| Crystal | Space group | System | Functional | Remark | Result |
|---|---|---|---|---|---|
| Sr2FeNiO6 | P4/mmm | +1.12% shear strain between [001] and [100] | MACE-MPA-0 (machine-learned potential) | - | E$_{strain}$ 0.369 meV atom⁻¹; τ 0.881 GPa |
| Ba$_2$NbSnO$_6$ | P4/mmm, #123 | +1.5% biaxial strain parallel to (001), zero out-of-plane strain | DFT-PBE | doubtful | E$_{strain}$ 6.008 meV atom⁻¹ |
| AgLiCl$_2$ | R-3m, #166 | +1% uniaxial strain parallel to [0001] | MACE-MPA-0+D3(BJ) (machine-learned potential) | - | E$_{strain}$ 0.233 meV atom⁻¹; axial stress under uniaxial loading (tensile positive) 0.401 GPa |
| ordered PbZr$_{0.5}$Ti$_{0.5}$O$_3$ | P4mm, #99 | under uniaxial strain of +2% in the [100] direction, other dimensions fixed | DFT-PBE | - | E$_{strain}$ 2.968 meV atom⁻¹; axial stress under uniaxial loading (tensile positive) 3.636 GPa |
| Mg$_3$MnTe$_4$ | P-4m2, #115 | ε$_{biax}$ = +0.75% in the (001) plane | MACE-MPA-0 (machine-learned potential) | - | E$_{strain}$ 0.441 meV atom⁻¹; average in-plane stress (tensile positive) 0.275 GPa |
| Ta$_2$NbAsO$_{10}$ | Amm2, #38 | ε$_{biax}$ = +3% in the (001) plane | DFT-PBE | - | E$_{strain}$ 15.21 meV atom⁻¹; average in-plane stress (tensile positive) 4.866 GPa |
| ordered Zn$_{0.5}$Hg$_{0.5}$S$_{0.5}$Se$_{0.5}$ | R3m, #160 | +2% uniaxial strain parallel to [11-20] | Stillinger-Weber (force field) | - | E$_{strain}$ 2.357 meV atom⁻¹; axial stress under uniaxial loading (tensile positive) 1.588 GPa |
| ordered Ga$_{0.75}$Al$_{0.25}$P | Cm, #8 | ε$_{biax}$ = -1% in the (010) plane | SevenNet-0 (machine-learned potential) | - | E$_{strain}$ 1.555 meV atom⁻¹; average in-plane stress (tensile positive) -1.195 GPa |
| Y$_2$GeSiO$_7$ | Cm, #8 | -1% uniaxial strain parallel to [001] | DFT-PBE | - | E$_{strain}$ 0.520 meV atom⁻¹; axial stress under uniaxial loading (tensile positive) -1.071 GPa |
| Sr$_2$ZrSnO$_6$ | I4/m, #87 | ε$_{biax}$ = +1% in the (110) plane | DFT-PBEsol | - | E$_{strain}$ 2.943 meV atom⁻¹; average in-plane stress (tensile positive) 3.515 GPa |
| ThCo3 | R-3m | +1% biaxial strain in the (0001) plane | PET-OMat-S (machine-learned potential) | - | E$_{strain}$ 2.152 meV atom⁻¹; average in-plane stress (tensile positive) 2.279 GPa |
| Si2GeSn | P3m1 | -1% biaxial strain in the (0001) plane | SevenNet-0 (machine-learned potential) | - | E$_{strain}$ 1.697 meV atom⁻¹; average in-plane stress (tensile positive) -1.125 GPa |
| hexagonal delafossite ScCuO$_2$ | - | ε$_{biax}$ = -0.8% in the (0001) plane | DFT-PBE | - | E$_{strain}$ 1.347 meV atom⁻¹; average in-plane stress (tensile positive) -1.799 GPa |
| MgZn$_2$O$_3$ | Cm, #8 | ε$_{biax}$ = -0.8% in the (001) plane | rigid-ion Morse (force field) | - | E$_{strain}$ 0.811 meV atom⁻¹; average in-plane stress (tensile positive) -1.408 GPa |
| Ge3Si5 | Amm2 | +3% biaxial strain in the (001) plane | Tersoff (force field) | - | E$_{strain}$ 16.70 meV atom⁻¹; average in-plane stress (tensile positive) 4.136 GPa |
| NbTi$_3$O$_8$ | Immm, #71 | ε$_{biax}$ = -0.5% in the (001) plane | GFN1-xTB (tight binding) | - | E$_{strain}$ 0.429 meV atom⁻¹; average in-plane stress (tensile positive) -1.681 GPa |
| Zn$_3$InAlO$_6$ | R3m, #160 | +2% uniaxial strain parallel to [0001] | DFT-PBEsol | - | E$_{strain}$ 2.824 meV atom⁻¹; axial stress under uniaxial loading (tensile positive) 4.013 GPa |
| rock-salt SnSb | Fm-3m | -1% uniaxial strain along [111] | DFT (LDA) | - | E$_{strain}$ 0.354 meV atom⁻¹; axial stress under uniaxial loading (tensile positive) -0.398 GPa |
| ordered AlP$_{0.5}$As$_{0.5}$ | Pmn2$_1$, #31 | ε$_{biax}$ = -0.8% in the (001) plane | PET-OMAD-S (machine-learned potential) | - | E$_{strain}$ 1.462 meV atom⁻¹; average in-plane stress (tensile positive) -1.373 GPa |
| ordered Hf$_{0.5}$Zr$_{0.5}$Se$_2$ | P-3m1, #164 | sheared by +3.6% between the [1-100] and [11-20] axes | PBE+D3(BJ) | - | E$_{strain}$ 4.627 meV atom⁻¹; τ 1.690 GPa |
| Ga$_3$P$_2$As | P-4m2, #115 | +1.5% uniaxial strain parallel to [100] | GFN1-xTB (tight binding) | - | E$_{strain}$ 1.468 meV atom⁻¹; axial stress under uniaxial loading (tensile positive) 1.355 GPa |
| rutile SnO2 | P42/mnm | +1.5% biaxial strain in the (110) plane, other dimensions held | PET-MAD-S 1.6+D3(BJ) (machine-learned potential) | - | E$_{strain}$ 9.004 meV atom⁻¹; average in-plane stress (tensile positive) 7.805 GPa |
| ordered FeS$_{0.5}$Se$_{0.5}$ | - | 2D sheet, uniaxial strain of +1.5% parallel to the shortest primitive vector | DFT-PBE | - | E$_{strain}$ 1.503 meV atom⁻¹; 2D uniaxial stress σ (positive in tension) 0.972 N/m |
| Ti2WGe6 | C222 | -3% biaxial strain in the (001) plane | MACE-MPA-0 (machine-learned potential) | - | E$_{strain}$ 26.03 meV atom⁻¹; average in-plane stress (tensile positive) -9.618 GPa |